DFT results

At the HSE level, Hf1 In1 Se1 in P4/nmm shows a B0 of 105 GPa.
At the PET-OMat-S (machine-learned potential) level, Pb5 Se6 Sr1 in C2/m shows a B0 of 47 GPa.
According to r²SCAN, D019 YMg3 in P63/mmc has a B0 of 43 GPa.
At the GGA-PBEsol level, Mg1 Sc2 Ti1 in P4/mmm shows a B0 of 61 GPa.
According to PET-OMat-S (machine-learned potential), CaMgLaGa in F-43m has a B0 of 36 GPa.
According to GGA-PBEsol, Hf2 O1 Si1 in P63/mmc has a B0 of 178 GPa.
According to GGA-PBEsol, Ag1 S1 Sc1 Se1 in Cm has a B0 of 72 GPa.
At the PET-OMAD-S+D3(BJ) (machine-learned potential) level, Cd2Zn3STe4 in R3m shows a B0 of 52 GPa.
According to PET-OMat-S (machine-learned potential), As1 Pd1 Sb1 in Pmn21 (remark: doubtful: it relaxed to a cell whose proportions differ from the given one's by over 8%) has a B0 of 94 GPa.
According to GGA-PBEsol, Be2 Cl5 Cs1 in C2 has a B0 of 12 GPa.
According to SevenNet-0 (machine-learned potential), Ge1 Ir1 Sr2 in R3m has a B0 of 16 GPa.
According to PET-OMat-S (machine-learned potential), TaTiHf3NbSi4 in Pm has a B0 of 163 GPa.
According to PET-OMat-S (machine-learned potential), Hg2 Mg2 S5 Zn1 in Cm has a B0 of 55 GPa.
At the PET-MAD-S 1.6 (machine-learned potential) level, Al1 In1 Si2 in P4/mmm shows a B0 of 56 GPa.
At the MACE-MPA-0 (machine-learned potential) level, Al2 In1 N6 Sc2 Y1 in Cm shows a B0 of 180 GPa.
At the SevenNet-l3i5+D3(BJ) (machine-learned potential) level, GaAsSiTe in P3m1 shows a B0 of 43 GPa.
According to GGA-PBEsol, Ga2 Li2 S3 Se1 in C2 has a B0 of 45 GPa.
At the HSE03 level, Ga1 Se2 Y3 in Immm shows a B0 of 72 GPa.
At the MACE-MPA-0 (machine-learned potential) level, Ba1 Cu2 in P6/mmm shows a B0 of 36 GPa.
At the GGA-PBEsol level, Mg1 Ni1 Pd2 in P4/mmm shows a B0 of 153 GPa.
According to GGA-PBEsol, B1 Ca1 Rh2 Zn2 in P4/mmm has a B0 of 127 GPa.
According to PET-OMAD-S (machine-learned potential), Ge2 Ti1 W1 in P-6m2 has a B0 of 160 GPa.
According to GGA-PBEsol, As1 Si2 Ti6 in P-62m has a B0 of 151 GPa.
According to PET-OMAD-S (machine-learned potential), Ag3 Ca1 Zn2 in Cmmm has a B0 of 78 GPa.
According to HSE03, At2 Ba1 Ca1 H2 O2 in Cm has a B0 of 22 GPa.
At the GGA-PBEsol level, Ba2 Br5 Sb1 Sr2 in Immm shows a B0 of 24 GPa.
At the SevenNet-0 (machine-learned potential) level, Al2 N1 O1 Sc6 in Fm-3m shows a B0 of 89 GPa.
According to PET-OMat-S (machine-learned potential), Al1 Ir2 Zn1 in P4/mmm has a B0 of 211 GPa.
According to PET-OMat-S (machine-learned potential), N3 Ta2 Ti1 in P-62c has a B0 of 272 GPa.
According to SevenNet-l3i5 (machine-learned potential), Au1 I1 Rb2 in Fm-3m has a B0 of 14 GPa.
Experiment gives CdO (monteponite, Fm-3m) a bulk modulus of 148 GPa (isothermal). At the r²SCAN level, cadmium oxide in Cmc21 shows a B0 of 102 GPa.
At the GGA-PBEsol level, FeNiF6 in R-3 shows a B0 of 32 GPa.